Calculated properties

monoclinic Sb4TeSe5 (space group #14) was studied in r²SCAN+rVV10, where its volume equals 29.5 Å³ per atom. Within DFT-r2SCAN, monoclinic Sc2Hf3N6 (space group #12) is found to have a density of 8.58 g/cm³, an energy above competing phases of 35 meV/atom and a cohesive energy of 7.04 eV/atom. Within r²SCAN+rVV10, hexagonal Nb2CSe2 (space group #186) is found to have a barrier to sliding of 2.44 meV/Å² and a barrier to sliding, at the harder gap if there are two of 2.44 meV/Å². monoclinic Ti31S32 (space group #8) was studied in a learned potential, on slabs that it relaxed and DFT didn't, where its mean surface energy of the equilibrium shape, from slabs that a learned potential relaxed and DFT didn't equals 1.37 J/m², its share of the equilibrium shape on its main form of face, from slabs that a learned potential relaxed and DFT didn't equals 45 %, its flatness of the equilibrium shape, from slabs that a learned potential relaxed and DFT didn't equals 1.71, its elongation of the equilibrium shape, from slabs that a learned potential relaxed and DFT didn't equals 1.11 and its sphericity of the equilibrium shape, from slabs that a learned potential relaxed and DFT didn't equals 0.84. Within r²SCAN+U, a (0 0 1)-oriented monoclinic NiV2O6 surface (space group #12) is found to have an ionization energy of 7.10 eV. Within r²SCAN+U, rhombohedral Fe2Mo3O12 (space group #167) is found to have a magnetic moment of 0.00 μB per atom. Within r²SCAN+rVV10, Sr3WN4 (space group P-421c) is found to have a computed least direct gap of 2.64 eV. Tb6N5 (space group R-3m) (no spin) was studied in DFT-r2SCAN, where its volume equals 16.7 Å³ per atom. hexagonal Mo2Tc2C3 (space group #194) was studied in DFT-r2SCAN, where its magnetic moment equals 0.00 μB per atom. orthorhombic Ti6Fe5In2 (space group #65) was studied in DFT-r2SCAN, where its volume equals 15.3 Å³ per atom. Within r²SCAN+rVV10, trigonal Ge3Se2S (space group #156) is found to have a computed band gap of 0.49 eV. Within HSE06+D3, monoclinic YBiO4 (space group #14) is found to have a computed band gap of 2.59 eV. Within DFT-r2SCAN, a (0001)-oriented trigonal AlTi2Nb26S48 surface (space group #162) is found to have a work function of 4.41 eV. Within DFT-r2SCAN, triclinic NiV9O15 (space group #2) is found to have a density of 5.08 g/cm³, an energy above competing phases of 28 meV/atom, a cohesive energy of 6.11 eV/atom and a states at Fermi level of 0.37 per eV per atom. Within DFT-r2SCAN, monoclinic Sr3PtZr2O9 (space group #14) is found to have a computed band gap of 2.73 eV. Within DFT-r2SCAN, hexagonal La2ZnGeO2 (space group #194) is found to have a density of 6.39 g/cm³, an energy above competing phases of -22 meV/atom and a cohesive energy of 5.51 eV/atom.